First-principles data

compound  space group  system  theory  remark  result
PtSn2  P21/c  (010) surface, 13.1 Å film  r2SCAN+SOC  -  density of states within about 0.2 eV of the Fermi level 0.403 states/eV per atom
Ca2HgI4  R-3m  sheet, 2 layers  r2SCAN+rVV10  -  electron affinity 2.8 eV
MoCo2  -  (001)-oriented film, thickness ≈ 8 Å, indexed as {0001} in the underlying hexagonal cell, Ni substituted for the outermost Co  GGA-PBEsol  -  theoretical band gap 0.0 eV
Ga2GeO5  Pnnm, orthorhombic  S_{O} (site 2 of 4), 1 of 20 replaced  GGA-PBEsol  -  substitution energy 3.2 eV
Be2HgZnS4  Cm  (010) surface, 7.3 Å film  r²SCAN  -  electron affinity 3.7 eV
Mg3Ge2  P43212  -  HSE  -  density of states within about 0.4 eV of the Fermi level 0.239 states/eV per atom
Hf4CuZn  P4/mmm  -  MACE-MPA-0 (machine-learned potential)  without LO-TO splitting  highest zone-center phonon 153 cm⁻¹
alpha-Cr  -  Be_{Cr}, 1 of 32 replaced  r2SCAN+rVV10  -  density of states within about 0.4 eV of the Fermi level 0.624 states/eV per atom
KNaZnSe2  C2/c, monoclinic  (001) surface plane, 8.1-Å-thick slab  r²SCAN  -  surface energy 0.3 J/m²
ordered Hf0.5Zr1.5TaN3  Cm, monoclinic  S_{N} (next to 2 Hf, 2 Ta and 2 Zr), 1 of 18 replaced  GGA-PBEsol  -  density of states within about 0.4 eV of the Fermi level 0.349 states/eV per atom
ZrMoO4  I4_1/amd, tetragonal  (110) surface plane, 3.5-Å-thick slab  PBEsol+SOC  doubtful  work function 3.5 eV
Zr3GaN  Cmcm  C substituting for N, 1 in 6  r2SCAN+D3(BJ)  -  density of states within about 0.4 eV of the Fermi level 0.556 states/eV per atom
Cr7Se8  C2/m, monoclinic  N_{i}⁰, 30-atom host supercell  DFT-LDA  -  density of states within about 0.4 eV of the Fermi level 0.580 states/eV per atom; spin polarisation near the Fermi level 5.25 %; net spin moment of the cell 7.549 μB; largest spin moment on one atom 3.238 μB
Pt2Zn4AlSi  -  (11-20) film, about 10 Å thick (on the ordered crystal's own axes), with Pd for the outermost Pt  GGA-PBEsol  doubtful  density of states within about 0.2 eV of the Fermi level 0.318 states/eV per atom
ordered CuSnAsP0.5Sb0.5  P1, triclinic  -  r²SCAN  -  density of states within about 0.4 eV of the Fermi level 0.421 states/eV per atom; energy of mixing from Cu2Sn2P3Sb and Cu2Sn2As3Sb in the C2 structure -0.510 meV/atom
Ta2Mo4C3  C2/m, monoclinic  Mo_{i}⁰, 27-atom host supercell  r²SCAN  -  largest shift of a host atom 0.415 Å